AgSbS2 (P4mm), (100) surface, 5.5 Å film by rMS-RPBEl (remark: doubtful) => ionization potential (IP) 5.31 eV